| Crystal | Symmetry | System | lab value | Theory | Remark | Result |
|---|---|---|---|---|---|---|
| ordered Sn0.75Ge0.25C | - | 2D sheet | - | PBE+D3(BJ) | doubtful: the cell and its end members may not have kept one structure | mixing enthalpy ΔH_mix with respect to GeC and SnC in the same 2D structure 31.90 meV/atom |
| BiSbS3 | C2/m, No. 12 | 2D sheet, number of layers: 1 | - | PBE+D3 | - | CBM depth below vacuum 4.8 eV |
| CsHgSb | P63/mmc, No. 194 | Te at the Sb position, 1 out of 8 | - | revTPSS | doubtful | net spin magnetic moment per cell 0.436 μB; highest spin magnetic moment among all atomic sites 0.056 μB |
| WC | P63/mmc | (10-10) surface, 12.6 Å film | - | LDA | - | DOS within ~0.2 eV of E_F 0.329 states/eV per atom |
| Mo2WGeSi5 | Cm, No. 8 | - | - | rSCAN | doubtful: it includes the strain energy of another functional's geometry | formation energy -0.3 eV per atom |
| GeSb2Te4 | R-3m | - | - | PBE | - | DOS within ~0.4 eV of E_F 0.464 states/eV per atom |
| (100)-oriented YNi2B2C surface | I4/mmm, No. 139 | 7.1-Å-thick slab | - | RPBE | - | vacuum work function 3.6 eV |
| HfSnO4 | I41md, No. 109 | N at the O position (next to 2 Hf and 1 Sn), 6.25% N doping | - | PBEsol | - | unit cell dimension a 6.814 Å; length of lattice vector c 6.431 Å; avg. dopant–NN distance (3 neighbors) 2.123 Å; per-atom volume change ΔV/V_0 1.005 % |
| (110)-oriented NaCl-type SrS surface | - | 4.2-Å-thick slab | - | revPBE+D3(BJ) | - | IP 4.4 eV |
| ordered Ba0.5Sr0.5TiO3 | Pm, No. 6 | - | Ba0.5Sr0.5TiO3 (alloy, Pm-3m): optical gap = 3.2 eV (film, spin-coated at 8000 rpm on Si(100), annealed 850 C, reflectance Tauc plot) | HSE06 | - | calculated largest E_g near the Fermi energy 3.257 eV; calculated energy gap between occupied and unoccupied states 3.257 eV |
| Hf3VO8 | Cm, No. 8 | - | - | PBE | - | average bond length from Hf to its 5 closest atoms 2.062 Å |
| Sn2Si2Ge3C | R3m | - | - | PET-OMAD-S (machine-learned potential) | doubtful: the cell and its end members may not have kept one structure | formation energy referenced to the R3m phases of SnSiGe2 and SnSiC2 102.0 meV/atom |
| Na4AgCl5 | Immm | S substituting for Cl (site 2 of 3), 1 in 15 | - | PBE | - | unit cell dimension a 4.020 Å; unit-cell edge length b 5.654 Å; length of lattice vector c 20.00 Å; avg. dopant–NN distance (6 neighbors) 2.783 Å; per-atom volume change ΔV/V_0 0.023 % |
| Pb3Cd2S3Te2 | R3m | (11-20) surface, 4.2 Å film | - | PBEsol | - | average nearest-neighbor distance 2.659 Å; height difference between the highest and lowest nuclei in the film 2.933 Å; shortest interatomic distance d_min 2.414 Å |
| ordered Zr0.5Ti0.5Br | P3m1, No. 156 | 2D sheet, number of layers: 1 | - | LDA | doubtful: it includes the strain energy of another functional's geometry | formation energy -1.1 eV per atom |
| SnGe2Se3 | P3m1, No. 156 | - | - | SevenNet-l3i5 (machine-learned potential) | - | average volume per atom 25 A^3/atom |